Computed values

Compound  Space group  Functional  States at the Fermi level [per eV per atom]
Sr-Mg-Au-Al compound SrMgAu4Al2  R-3m  r2SCAN meta-GGA  0.31